Simulation summary

With r2SCAN, we obtain for In$_2$AuNa in Cmcm, no. 63 a r2SCAN electron-phonon resistivity at 300 K in the lowest-resistivity direction of 15.01 μΩ cm.